Simulation summary

1. Ba1 O5 Si1 Sr2 (I4/mcm): r2SCAN, with faces that a learned potential relaxed and DFT didn't E_f (5 nm NP, from slabs relaxed by MLIP, not DFT) -3.079 eV per atom